Computed values

We ran DFT-PBEsol on CoPdSn₄ [P4/mmm, No. 123] and found that its electronic DOS in a window of about ±0.2 eV centered on the Fermi energy is 0.433 states/eV per atom.
We ran revPBE on PtNiGe₂ [Pmc2₁, No. 26] and found that its electronic DOS in a window of about ±0.2 eV centered on the Fermi energy is 0.277 states/eV per atom.
We ran DFT-PBE on a two-dimensional structure of SnSeTe (at the lattice parameters of MoSeTe) (remark: doubtful) and found that its electronic DOS in a window of about ±0.2 eV centered on the Fermi energy is 0.503 states/eV per atom.
When Sr [Im-3m] (+1.6% biaxial strain in the (001) plane, other dimensions held) is calculated with PBEsol+SOC, the electronic DOS in a window of about ±0.2 eV centered on the Fermi energy is 1.212 states/eV per atom.
When Sc6NiTe2 [P-62m] is calculated with DFT (LDA), the electronic DOS in a window of about ±0.2 eV centered on the Fermi energy is 1.286 states/eV per atom.
When CaF2-type nickel disilicide (-4.5% strain applied along the [001] axis) is calculated with DFT-PBEsol, the electronic DOS in a window of about ±0.2 eV centered on the Fermi energy is 0.290 states/eV per atom, the ⟨vF⟩ is 6.518 10⁵ m/s, the strain energy is 6.470 meV per atom and the uniaxial normal stress (compression negative) is -3.859 GPa.
When AuAlMn₂O₆ [Pmm2, No. 25] (5 GPa) is calculated with DFT-PBE (remark: doubtful: it relaxed to a cell whose proportions differ from the given one's by over 8%), the electronic DOS in a window of about ±0.2 eV centered on the Fermi energy is 0.347 states/eV per atom, the electron spin polarization in an energy window around EF is 68.42 % and the highest spin moment of any atom is 3.187 μB.
When ZrMoP2 [Imm2] (+1% uniaxial strain along [001]) is calculated with optB88-vdW, the electronic DOS in a window of about ±0.2 eV centered on the Fermi energy is 0.323 states/eV per atom, the strain energy is 1.022 meV per atom and the uniaxial normal stress (compression negative) is 1.731 GPa.
When CrCuSeTe [P3m1] (+1.6% uniaxial strain along [0001]) is calculated with DFT-PBEsol, the electronic DOS in a window of about ±0.2 eV centered on the Fermi energy is 0.273 states/eV per atom, the ⟨vF⟩ is 3.235 10⁵ m/s, the electron spin polarization in an energy window around EF is 69.89 %, the highest spin moment of any atom is 2.928 μB and the strain energy is 0.722 meV per atom.
When delafossite copper scandium oxide [R3̄m, No. 166] (6 GPa) is calculated with DFT-PBEsol, the electronic DOS in a window of about ±0.2 eV centered on the Fermi energy is 1.023 states/eV per atom.
When L10 NiZn [P4/mmm, No. 123] (+1% strain applied along the [110] axis) is calculated with DFT (r2SCAN), the electronic DOS in a window of about ±0.2 eV centered on the Fermi energy is 0.291 states/eV per atom.
When C54-titanium disilicide is calculated with DFT-PBEsol, the electronic DOS in a window of about ±0.2 eV centered on the Fermi energy is 0.378 states/eV per atom.
We ran DFT-PBE on IrCuAl2 [P4/mmm] (at 2 GPa) and found that its electronic DOS in a window of about ±0.2 eV centered on the Fermi energy is 0.273 states/eV per atom and its ⟨vF⟩ is 7.087 10⁵ m/s.
When GeHf3C3Sn [R3m] is calculated with TPSS, the electronic DOS in a window of about ±0.2 eV centered on the Fermi energy is 0.241 states/eV per atom.
We ran DFT (r2SCAN) on CsCl-type RhIn [Pm-3m] and found that its electronic DOS in a window of about ±0.2 eV centered on the Fermi energy is 0.521 states/eV per atom and its ⟨vF⟩ is 3.992 10⁵ m/s.
We ran DFT-PBEsol on PtNi₃Ti₂Si₂ [Pm, No. 6] (+2.4% strain along [001], no Poisson relaxation) and found that its electronic DOS in a window of about ±0.2 eV centered on the Fermi energy is 0.458 states/eV per atom, its strain energy is 5.299 meV per atom and its uniaxial normal stress (compression negative) is 5.562 GPa.